DFT results

Compound	Space group	Theory	Result
trigonal KTlSiF₆	No. 149	r²SCAN shifted to the HSE06 gap+SOC	refractive index perpendicular to the c axis at 589 nm 1.49; real part of the refractive index for E ∥ c at 589 nm 1.48
FrOH·H2O	Cmc21	r²SCAN shifted to the HSE06 gap	refractive index at 589 nm for light polarized along a 1.64; b-axis refractive index at 589 nm 1.62; real part of the refractive index for E ∥ c at 589 nm 1.61
monoclinic MgV₄Sb₂(PO₄)₆	No. 5	r²SCAN+U shifted to the HSE06 gap	b-axis refractive index at 589 nm 1.84; RI at 589 nm (vibration direction 11° from a) 1.86; refractive index at 589 nm at 44° to the c axis 2.28
triclinic Ag₃FeF₈	No. 1	r²SCAN+U shifted to the HSE06 gap	RI at 589 nm (close to the ab-plane normal) 0.53; RI at 589 nm (vibration direction 8° from a) 0.86; n(589 nm, E nearly ⊥ ac) 1.60
trigonal TlMnCrI₆	No. 149	r²SCAN+U+rVV10 shifted to the HSE06 gap	refractive index perpendicular to the c axis at 589 nm 2.58; real part of the refractive index for E ∥ c at 589 nm 2.49
orthorhombic ruthenium tribromide	No. 59	r²SCAN+rVV10 shifted to the HSE06 gap	refractive index at 589 nm for light polarized along a 3.20; b-axis refractive index at 589 nm 2.30; real part of the refractive index for E ∥ c at 589 nm 2.27
monoclinic Na₄Ca₂TiP₄	No. 9	r²SCAN shifted to the HSE06 gap	refractive index along a* (λ = 589 nm) 2.96; b-axis refractive index at 589 nm 3.02; real part of the refractive index for E ∥ c at 589 nm 3.06
rhombohedral Rb₂LiRhF₆	No. 166	r²SCAN shifted to the HSE06 gap	refractive index perpendicular to the c axis at 589 nm 1.57; real part of the refractive index for E ∥ c at 589 nm 1.58